- La2PdSn4 (Amm2): r2SCAN meta-GGA net magnetic moment μ 0.0 μ_B/atom